First-principles data

Q: What does B2GP-PLYP-D3(BJ)//ωB97X-D3(BJ) give for electron-impact dissociative attachment of MoCl$_3$Br gas forming MoCl$_2$Br and Cl⁻ (remark: not checked against measurements)?
A: The thermochemical threshold E$_{th}$(0 K) is 0.02 eV.

Q: What does transition-state theory on rev-vdW-DF2//r2SCAN+rVV10 give for the reaction pyridine → C5H4N* + H* (by C-H scission) on clean (001) surface of C54-TiSi$_2$ (1.57 nm² supercell, gas pressure 10 Pa) (remark: this method missed its lab check on sticking probabilities; other bonds change too; the slab has a lower form)?
A: The activation energy of the reaction from the adsorbed state, from the local Arrhenius slope at 250 °C is 0.43 eV, the log10 of the rate constant from the adsorbed state in s⁻¹ at 250 °C is 9.1, the log10(k_−1/s⁻¹) for the reverse step at 250 °C is 7.7 and the log10 γ (γ = reaction probability per collision) at 250 °C is 0.0.

Q: What does rev-vdW-DF2 give for the band of the C-H stretch of CH3 bonded to N (the 3rd highest in wavenumber of 5 such; one mode per cell) at the reacting site after the step Hf(NMe2)4 → Hf(NMe2)3* + NMe2* on pristine Ru(0001) slab (cell area 1.0 nm²) (remark: such values missed their lab check in r2SCAN+rVV10; the product may have lower forms)?
A: The harmonic frequency is 2819 1/cm.

Task: estimate the r2SCAN result for C (carbon) in Fd$\bar{3}$m (relaxed [100] tensile loading at a fixed hydrostatic pressure of 8 GPa, with the pressurized crystal as the stress and strain reference).
Answer: spacing of the C-C neighbours stretched most by the load at 42.5% strain in tension 1.802 angstrom and spacing of the C-C neighbours stretched most by the load at 45% strain in tension 1.819 angstrom

Task: estimate the unimolecular rate theory on PBE0-D3(BJ) result for gaseous NbI4 (10 Pa in 100 Pa of N2) (remark: the same calculation in ωB97M-V missed its lab check on main-group rates).
Answer: log10 of the upper limit to the total single-step unimolecular decomposition rate in s⁻¹ at 100 °C -21.2, log10 of the upper limit to the total single-step unimolecular decomposition rate in s⁻¹ at 200 °C -13.7, log10 of the upper limit to the total single-step unimolecular decomposition rate in s⁻¹ at 300 °C -9.0, log10 of the upper limit to the total single-step unimolecular decomposition rate in s⁻¹ at 400 °C -5.8 and temperature at which the upper bound on the total single-step unimolecular decomposition rate constant reaches 0.01 s⁻¹ 585 °C

Task: estimate the B2GP-PLYP-D3(BJ)//ωB97X-D3(BJ) result for the gas-phase dissociative ionization e⁻ + SnCl4(PMe3) → SnCl4⁺ + PMe3 + 2 e⁻ (remark: not checked against measurements).
Answer: thermochemical threshold E$_{th}$(0 K) 12.25 eV

Task: estimate the r2SCAN+rVV10 result for the reaction GeH2(g) + H* → GeH3* (insertion in a surface bond) at a surface Si atom that is rebonded to a step on Si(001)-(2×1):H with rebonded SB steps (4.73 nm² surface cell).
Answer: new Ge-Si bond length in the product 2.37 angstrom and new Ge-H bond length in the product 1.53 angstrom

Q: What does r2SCAN+rVV10 give for a surface F atom (bonded to Hf; 0.5 Å below the adsorbate-free surface's top heavy atom) beside intact adsorbed hexafluoroacetylacetone (enol) on fluorinated monoclinic HfO$_2$($\bar{1}$11) surface (18.3 F/nm²) (adsorption density 0.76 nm⁻²) (remark: the surface is metastable, as it has a lower form; a bond of the surface opens)?
A: The d(F–Hf) is 1.92 angstrom.

Q: What does ωB97X-D3(BJ) give for gaseous Mo(dmae)2 (name: bis(2-dimethylaminoethoxo)molybdenum) (remark: a ground state's spin is unsure)?
A: The zero-point energy is 7.926 eV.

Q: What does PBE0-D3(BJ)//ωB97X-D3(BJ) give for the gas-phase dissociation CH2=CMeCOOMe → CH3C(CH2)C(O)OCH2 + H (parent molecule: methyl methacrylate) (remark: not checked against measurements; a structure keeps a stray imaginary mode)?
A: The D_0 is 4.01 eV.

Q: What does HSE06 on r2SCAN+rVV10 geometries give for an unsupported 6-cation-layer ZrO$_2$ (110) slab cleaved from the tetragonal P42/nmc phase (orientation given for a 3.6 × 3.6 × 5.2 Å bulk cell, each surface carrying 2 adsorbed NH$_3$ per 26 Å²) (remark: not checked against measurements; it may have no barrier to the lower form; only metastable)?
A: The surface energy γ (mean of both faces, relative to the crystal and free NH3 at 0 K) is 0.98 J m-2, the relative energy (references: bulk monoclinic P21/c and free NH$_3$, 0 K) is 364.4 meV per cation and the reaction energy per NH$_3$ taken up by the bare film (negative if exothermic) is -0.666 eV.

Task: estimate the r2SCAN result for tetragonal P42/nmc ZrO$_2$ containing 6.25 Al atoms per 100 cation sites and 1.56 compensating vacancies per 100 O sites (dopants successively filling adjacent cation sheets normal to the polar phase's [010] direction) (fully relaxed Zr$_{30}$Al$_2$O$_{63}$ supercell) (remark: the same calculation in r2SCAN+rVV10 missed its lab check).
Answer: average clamped static dielectric constant 38.1, lowest eigenvalue of the clamped static dielectric tensor 23.7, intermediate principal static dielectric constant (strain-clamped) 44.3 and largest principal low-frequency dielectric constant, clamped (fixed strain) 46.2